* LaAgAl4 [C2/m]: r2SCAN meta-GGA mean atomic volume 20 Å3/atom
* UAsTe [No. 129]: r2SCAN+rVV10 U local moment 2.39 μ_B, As local moment -0.05 μ_B, Te local moment -0.08 μ_B [observed: UAsTe (I4/mmm): ordered moment 1.29 μB (for U, neutron diffraction)]